Computed values

At the r2SCAN level, Ag2TiF6 (silver hexafluorotitanate) (P-31m) (remark: doubtful: the cell is unstable against strain in DFT) shows a single-crystal elastic constant C11 of 70.43 GPa, a single-crystal elastic constant C12 of 57.24 GPa, a single-crystal elastic constant C13 of 67.18 GPa, a single-crystal elastic constant C33 of 88.18 GPa and a single-crystal elastic constant C44 of 11.63 GPa.
At the PBEsol level, MgCd3Zn2S6 (P3m1) (-3% biaxial strain in the (11-20) plane) shows an electron band mass of 0.17 m₀.
At the PBEsol level, Cs2TeO2F4 (I4/mmm) (at 1 GPa) shows a theoretical smallest direct gap of 3.278 eV.
At the optPBE-vdW level, Zr2TaMn3 (P4/mmm) (under uniaxial strain of -0.8% in the [001] direction) shows an electronic density of states near the Fermi level (within about 0.2 eV) of 1.055 states/eV per atom, a largest single-site spin moment (m_max) of 0.000 μ_B, a ΔE vs. the undeformed cell of 0.798 meV atom⁻¹ and a uniaxial normal stress (compression negative) of -2.143 GPa.
At the vdW-DF-cx level, V2PdAuNi8 (P-4m2) shows an electronic density of states near the Fermi level (within about 0.4 eV) of 1.015 states/eV per atom.
At the MS2 level, ordered Sr0.8Ba0.2S (I4/mmm) shows a hole eff. mass (directional harmonic avg.) of 0.590 m₀.
According to PET-MAD-S 1.6+D3(BJ) (machine-learned potential), Ga7NP6 (I-4m2) has a V/N of 18.5 Å³ per atom.
At the r2SCAN level, Pt3Ag5 (Cmmm) shows a theoretical density of 14.25 g cm⁻³, a mean distance to the closest neighbouring atom of 2.802 Å, a unit-cell parameter a of 7.971 Å, a unit-cell parameter b of 8.256 Å, a unit cell dimension c of 3.984 Å and an average Ag-site bond length (12 nearest neighbors) of 2.854 Å.
According to PBEsol, delafossite silver indium oxide (R-3m) (+1.2% [11-20]/[0001] shear strain) (remark: doubtful: the gap is so narrow that the bands may be inverted) has an electron band mass of 0.30 m₀.
At the SevenNet-0 (machine-learned potential) level, Rb2SrZn2S4 (C2/m) (on the lattice of Rb2CaZn2S4) shows a VRH shear modulus G of 15.40 GPa, a polycrystalline Young's modulus (Hill) of 39.99 GPa, a VRH Poisson's ratio of 0.298, a longitudinal wave velocity of the polycrystalline aggregate of 3.811 km/s, a shear sound speed (polycrystalline) of 2.043 km/s and an elastic-constant Debye temperature T_D of 229.7 K.
According to HSE06, Ta2WFe (P4/mmm) (AFM, alternating (001) planes) has an electronic density of states near the Fermi level (within about 0.4 eV) of 0.579 states/eV per atom and a largest single-site spin moment (m_max) of 2.293 μ_B.
At the PET-OMAD-S (machine-learned potential) level, In5NSb4 (Cmmm) shows a V/N of 24.6 Å³ per atom.
According to r2SCAN, Ge2HgS2Te (P-3m1) (at 3 GPa) has a relative change in volume ΔV/V_0 of -4.133 %.
According to r2SCAN, BaNb6O16 (Amm2) has an E_f of -2.96 eV/atom.
According to PET-OMat-S (machine-learned potential), Ta2Au (C2/m) (on the lattice of V2Au) has a VRH shear modulus G of 70.91 GPa, a polycrystalline Young's modulus (Hill) of 200.4 GPa, a VRH Poisson's ratio of 0.413, a longitudinal wave velocity of the polycrystalline aggregate of 4.801 km/s, a shear sound speed (polycrystalline) of 1.847 km/s and an elastic-constant Debye temperature T_D of 253.6 K.
At the PET-OMat-S (machine-learned potential) level, MgYCu2 (Fm-3m) (remark: without LO-TO splitting) shows a highest-frequency Γ mode without LO–TO splitting of 228 cm⁻¹.
At the evGW@r2SCAN level, Ba2SrZr2TiO9 (P-3m1) shows a theoretical smallest direct gap of 5.245 eV.
At the rev-vdW-DF2 level, ordered In0.5Sc0.5N (P-3m1) shows an electron band mass of 0.16 m₀.
According to HSE06, Zr2Fe2RhPdAl2 (P-4m2) (on the lattice of Ti2Fe2RhPdAl2) has a theoretical band gap E_g of 0.00 eV.
According to HSE03, MgZrPd2 (P63/mmc) has a V/N of 17.9 Å³ per atom.
At the rev-vdW-DF2 level, ZnTa4In5 (P4/mmm) shows a theoretical band gap E_g of 0.00 eV.
At the r2SCAN level, CdLa2MnO6 (R-3) shows an E_f of -2.78 eV/atom.
According to HSE06, BaTl2Se2O8 (R-3m) (+1.8% [0001]/[11-20] shear strain) has an electron band mass of 0.90 m₀.
According to PBEsol, Sn3SeTe2 (Immm) has an E_f of -0.33 eV/atom.